DFT results

Within MACE-MPA-0 (machine-learned potential), Mn6Fe3Co2Ni in Cm, #8 is found to have a formation energy of 0.03 eV/atom.
BaSrFeO4 in Cmcm, #63 was studied in PBEsol+DMFT, where its largest lasting moment of a d shell in the paramagnet equals 3.766 μB and its largest instantaneous moment of a d shell equals 3.919 μB.
Within DFT-r2SCAN, Ba2Au3 in Cmcm, #63 is found to have a lattice constant a of 4.335 Å, a lattice constant b of 29.89 Å, a lattice constant c of 4.759 Å, a density of 9.324 g/cm³, a mean distance to the nearest neighbour of 3.066 Å and a mean distance from Ba to its 7 nearest neighbours of 3.428 Å.
A neutral S vacancy (next to 3 Cu and 1 In) in CuInS2 in R3m (28-atom cell, from the pure elements) was studied in r2SCAN+rVV10, where its formation energy equals 1.43 eV.
In at the Al position (next to 10 Al and 3 Co) in Co2Al5 in P63/mmc, #194 (1 in 20) was studied in vdW-DF (remark: doubtful: it includes the strain energy of another functional's geometry), where its substitution energy equals 1.35 eV.
Within DFT-r2SCAN, the (100) facet of BaMn2C2 in I4/mmm, #139 (8.9 Å film) (remark: doubtful) is found to have a work function of 3.24 eV.
As at the S position (next to 2 Cd and 2 Zn) in CdZn3S2Se2 in Amm2, #38 (25% As) was studied in mBJ, where its largest spin moment on one atom equals 0.344 μB.
A neutral W-site vacancy (site 3 of 3) in W7Mo5 in Cmmm, #65 (24-atom cell) was studied in HISS, where its density of states within about 0.4 eV of the Fermi level equals 0.412 states/eV per atom.
V substituting for Cu in 2H-ScCuO2 in P63/mmc (25% V) was studied in DFT-r2SCAN (remark: doubtful: the moment doesn't fit the electron count, so bands are partly filled on this k-mesh), where its net spin moment of the cell equals 2.48 μB and its largest spin moment on one atom equals 1.723 μB.
Within DFT-r2SCAN, the (11-20) facet of IrRhCoNi in R3m, #160 (7.9 Å film) is found to have a magnetic moment of 0.94 μB/atom.
Within DFT-PBEsol, a (010) film of SrNiF4 (about 7 Å thick (on the ordered crystal's own axes), with Cl for the outermost F) is found to have a largest spin moment on one atom of 1.610 μB.
Within DFT-HSE06, SnHg3S4 in I-42m, #121 is found to have a calculated widest gap near the Fermi level of 1.202 eV and a calculated gap between filled and empty levels of 1.202 eV.